With HSE06, we obtain for AgNbHf(100) surface (space group P4/nmm) (d_slab = 8.5 Å) a work function of 3.6 eV.
With PBEsol, we obtain for Heusler GaFe2Ti(110) surface (d_slab = 4.1 Å) (remark: doubtful) a work function of 4.2 eV.
With vdW-DF-C09, we obtain for a (100)-oriented slab of IrCaP (~8 Å thick, indexed on the ordered crystal's axes, outermost Ca replaced by La) a work function of 2.7 eV.
Calculations on RuTiSi(100) surface (space group Pnma) (d_slab = 9.0 Å) with PBEsol yield a work function of 4.8 eV.
Calculations on ZrHf4C2N3(110) surface (space group I4mm) (d_slab = 6.8 Å) with HISS (remark: doubtful) yield a work function of 2.4 eV.
With HSE06, we obtain for the (010) surface of BaCu2Ga5 (space group Immm) (14.2 Å film) a work function of 3.9 eV.
Calculations on SnInAu2(11-20) surface (space group R3m) (d_slab = 4.0 Å) with LDA yield a work function of 4.4 eV.
Calculations on the (001) surface of Mg2Si (space group Pnma) (16.0 Å film) with PBEsol yield a work function of 3.7 eV.
Calculations on the (11-20) surface of Sc2NS (space group P63/mmc) (8.3 Å film) with PBEsol yield a work function of 3.0 eV.
Calculations on Ag2ScY3(110) surface (space group P4/mmm) (d_slab = 5.0 Å) with HSE06 yield a work function of 3.0 eV.
Calculations on Zr4ScN5(110) surface (space group I4/m) (d_slab = 10.1 Å) with PBEsol yield a work function of 2.5 eV.
Calculations on AlZn2Rh3(010) surface (space group Cmmm) (d_slab = 18.9 Å) with PBEsol yield a work function of 4.9 eV.